TiTa4Mo (C2/m), +1.5% uniaxial strain along [100]
functional: GAM
density of states within about 0.2 eV of the Fermi level: 1.284 states/eV per atom

MgCd2PClI2 (No. 6)
functional: r²SCAN
volume: 33.6 Å³/atom

Ag10InSn (No. 12), +3% equibiaxial strain in (001), other strain components zero
functional: PET-OMat-S (machine-learned potential)
energy relative to the unstrained cell: 15.21 meV/atom
mean in-plane stress, positive in tension: 4.017 GPa

TaNb3PN3 (No. 8)
functional: optB88-vdW
remark: doubtful: it includes the strain energy of another functional's geometry
formation energy: -1.21 eV/atom

Ag2CdGeS2Se2 (No. 42)
functional: PBEsol
volume: 23.9 Å³/atom

Sr2Si3Ge (Pmm2)
functional: PET-OMat-S (machine-learned potential)
lowest optical phonon at the zone centre (negative if imaginary): 38.63 cm⁻¹

VAg4 (No. 12)
functional: PBEsol
magnetic moment: 0.00 μB/atom

NbMoCN (No. 160), under 10 GPa pressure
functional: PET-OMAD-S (machine-learned potential)
remark: without LO-TO splitting
highest zone-center phonon: 724 cm-1

MgHfO3 (C2/m)
functional: r²SCAN+D3(BJ)
remark: doubtful
hole mass (harmonic mean over directions): 2.172 m_e

LiMg2AlO4 (I-42m)
functional: r²SCAN
static dielectric constant: 5.9

Au2CuAl3 (No. 164)
functional: r²SCAN
formation energy: -0.23 eV/atom

TiZrS3Se (No. 8)
functional: optB86b-vdW
remark: doubtful: it includes the strain energy of another functional's geometry
formation energy: -1.50 eV/atom

Sc2InSb (No. 166)
functional: MACE-MPA-0 (machine-learned potential)
volume: 25.7 Å³/atom

HgF (I4/mmm), at 8 GPa
functional: r²SCAN+D3(BJ)
calculated smallest direct gap: 2.885 eV

Ca2AgAs (No. 225)
functional: PET-MAD-S 1.6 (machine-learned potential)
lowest optical phonon at the zone centre (negative if imaginary): 84.12 cm⁻¹

Ba2CuAu (No. 194), uniaxial strain ∥ [1-100]: -0.75%
functional: r²SCAN
remark: without LO-TO splitting
highest zone-center phonon: 137 cm-1